Simulation summary

Crystal; Symmetry; System; Theory; Calculated bandgap [eV]
monoclinic TiSb3P; Pm; -; HSE06; 0.00
tetragonal KLiZnTe2; I-4m2; (100)-oriented surface, 4.3 Å film; HSE06; 2.76